PET-OMat-S+D3(BJ) (machine-learned potential) run on monoclinic Al6P4AsSb (Cm), sulfur replacing phosphorus (site 2 of 4), substituted fraction x = 1/12 finished: energy of substitution = -0.46 eV
HSE06+D3(BJ) run on GeSSe (P3m1), sheet, 1 layer finished: calculated band-gap energy = 0.75 eV
HSE06@PBE run on rhombohedral Ga2SeS (R3m) finished: calculated band-gap energy = 1.83 eV
r²SCAN run on Mo (Im-3m), Ni substituting for Mo, 1 in 32 finished: DOS near EF (about ±0.4 eV) = 0.666 states/eV per atom
GGA-PBEsol run on rhombohedral InGaAl2O6 (R3), lead replacing aluminum (site 2 of 2), substituted fraction x = 1/8 finished: M_tot per cell = 0.926 Bohr magnetons, highest spin magnetic moment among all atomic sites = 0.205 Bohr magnetons
MACE-MPA-0 (machine-learned potential) run on tetragonal Ba2CuHgS4 (P4/mmm), phosphorus replacing sulfur (5-fold site), substituted fraction x = 1/16 finished: energy of substitution = 1.94 eV
HSEsol run on monoclinic Sc2GeHfO7 (010) (Cm), 4.4 Å thick film finished: calculated band-gap energy = 4.95 eV
r2SCAN+D3(BJ) run on trigonal Mo2S2SeTe (P3m1), iodine replacing tellurium, substituted fraction x = 1/4 finished: length of lattice vector a = 3.287 Å, c-axis length = 12.96 Å, relative change in volume per atom = -0.148 %
GGA-PBEsol run on 4H-Ge (0001), H-capped slab of thickness 19.7 Å finished: electron affinity = 4.18 eV
GGA-PBE run on orthorhombic Cu2FeSnS4 (Fmm2) finished: length of lattice vector a = 7.734 Å, lattice constant b = 7.736 Å, c-axis length = 10.73 Å
GGA-PBEsol run on ThCr2Si2-type LaCo2P2, neutral lanthanum-site vacancy, pure-element reservoirs, 25-atom supercell finished: formation energy = 3.86 eV
r2SCAN+rVV10 run on monoclinic CdFeBr4 (C2/m), nanosheet, number of layers: 1 finished: DOS near EF (about ±0.2 eV) = 0.678 states/eV per atom, spin polarization near EF = -100 %, highest spin magnetic moment among all atomic sites = 3.611 Bohr magnetons